Simulation summary

Within r²SCAN, CsCl-type IrAl(110) with 7.9 F atoms per nm², deposited at random and annealed (mean of 2 samples, 101 Å² surface cell) (remark: not checked against measurements; a wider cell would probably scatter more) is found to have a fraction of reflected electrons with conserved in-plane wavevector of 0.74 and an interband share of electron reflection of 0.18.

Within RPBE//rev-vdW-DF2, the reaction cyclo[C(CF3)CHC(CF3)OSiO]* → SiOC(CF3)(CHC(CF3)(O))* on Rh(111) is found to have an activation energy from the adsorbed reactant of 0.54 eV.

Within rev-vdW-DF2, interstitial O in the Pd(100) subsurface (1.6 O/nm², most stable site at depth ≤ 2.15 Å) is found to have a greatest distance moved by a host atom of 0.54 angstrom and an elastic energy of the host crystal of 1.02 eV.

the gas-phase dissociation AlCl2(SMe) → AlCl(SMe) + Cl was studied in CCSD(T)//ωB97X-D3(BJ) (remark: not checked against measurements), where its bond strength (BDE, 0 K) equals 5.01 eV.

Within scalar-relativistic MP2, an isolated pair of neutral Ta and Tl atoms (lowest electronic state found, head-on collision, by centre-of-mass energy) (remark: not checked against measurements; lacks spin-orbit coupling, which matters here) is found to have a r_min at 1 eV of 2.139 angstrom, a r_min at 3 eV of 2.020 angstrom, a r_min at 10 eV of 1.814 angstrom, a r_min at 30 eV of 1.569 angstrom and a r_min at 100 eV of 1.274 angstrom.

Vacancy-assisted diffusion of substitutional Ga on Ru sites in hcp Ru (path: the lowest for long-range travel) was studied in GGA-PBEsol (remark: a rival form or path lies close; this method missed its lab check), where its Em(ΔV/V0 = -1.5%, hydrostatic strain) equals 2.293 eV, its Em(ΔV/V0 = +1.5%, hydrostatic strain) equals 2.166 eV, its Em at -2% biaxial (001) in-plane strain equals 2.345 eV, its Em at +2% biaxial (001) in-plane strain equals 2.075 eV, its activation energy for migration in the most favorable orientation, uniaxially stressed along [100] to -1% strain equals 2.174 eV and its activation energy for migration in the most favorable orientation, uniaxially stressed along [100] to +1% strain equals 2.162 eV.

polar orthorhombic (Pca21) ZrO2 (clamped to the polar phase's (111) plane at -3% biaxial strain, in its own lowest orientation) was studied in r2SCAN+rVV10, where its mean Bader charge on Zr atoms equals 2.68 e and its mean Bader charge on O atoms equals -1.34 e.

a shorted capacitor of wurtzite Al0.67Sc0.33N (0001) on Pt(111) and under Al(111) (8 cation planes thick, ordered alloy with zigzag chains of the rarer cation, fcc Pt and fcc Al strained to fit the film, abrupt single-domain model, at the top electrode) was studied in PBEsol with a finer k-mesh on r2SCAN+rVV10 geometries (remark: the same calculation in r2SCAN+rVV10 missed its lab check; an electrode reconstructed; includes any change in the interface's bonding), where its change in the interfacial barrier EC − EF on ferroelectric switching (P away from minus toward the electrode) equals 0.10 eV.